Computed values

| Compound | Case | Theory | Remark | Result |
|---|---|---|---|---|
| elementary step SiH3CH3* → SiH2CH3* + H* on CoSi2(111) (Si termination) with CH2CHCH2 pre-adsorbed at 6.3 per nm² | 1.12 nm² cell | r²SCAN+rVV10//rev-vdW-DF2 | the same calculation in rev-vdW-DF2 missed its lab check on clean surfaces' barriers; the surface itself rearranges; the search may have missed a lower arrangement of the layer; no saddle was found on the path | E_max(proposed path) − E(adsorbed reactant) 2.34 eV; energy of the highest point on the proposed path relative to the gas-phase reactant 2.00 eV |
| RuO4* dissociating into RuO3* and O* on Ru/Si-terminated RuSi (CsCl type) (110) precovered with 7.2 CH3 per square nanometre | 0.97 nm² cell | rev-vdW-DF2 | this method missed its lab check on clean surfaces' barriers; the surface itself rearranges; an adsorbed state may be short-lived; no saddle, and the path may rise further | E_max(proposed path) − E(adsorbed reactant) 0.34 eV |
| the reaction AlH3(N(CH3)3)* → AlH3* + N(CH3)3* on Al-terminated RuAl(100) precovered with 3.1 (Cp) per nm² | 1.61 nm² cell | RPBE//rev-vdW-DF2 | no saddle, and the path may rise further; the reactant is unbound in this method, so this means little | E_max(proposed path) − E(adsorbed reactant) 0.28 eV |
| reaction Al(MeCp)I* → Al(MeCp)* + I* on Al-terminated D023-ZrAl3(110) | - | optB88-vdW//rev-vdW-DF2 | the same calculation in rev-vdW-DF2 missed its lab check; no saddle was found on the path | E_max(proposed path) − E(adsorbed reactant) 0.00 eV |
| surface reaction SiBrI(ads) → SiI(ads) + Br(ads) on ScSi(010) with mixed Sc/Si termination (c < a < b) | - | r²SCAN+rVV10//rev-vdW-DF2 | the same calculation in rev-vdW-DF2 missed its lab check; no saddle was found on the path; further bonds break past the saddle | E_max(proposed path) − E(adsorbed reactant) 0.20 eV |
| decomposition of AlH3(N(CH3)3)* to AlH3* + N(CH3)3* on Ru(0001) with a preadsorbed Al layer of 13.8 nm⁻² | 1.02 nm² cell | RPBE//rev-vdW-DF2 | an adsorbed state may be short-lived; the surface itself rearranges; no saddle, as the path falls straight to the products | E_max(proposed path) − E(adsorbed reactant) 0.21 eV |
| formation of Mo(CH2CHCH2)3* and CH2CHCH2* from Mo(CH2CHCH2)4* on the (110) facet of Mo already carrying 2.9 CH2CHCH2* per nm² | 1.75 nm² cell | rev-vdW-DF2 | this method missed its lab check on clean surfaces' barriers; the layer rearranges into a higher form than its reference, and a lower one may exist; the search may have missed a lower arrangement of the layer; no saddle, and the path may rise further | E_max(proposed path) − E(adsorbed reactant) 0.41 eV |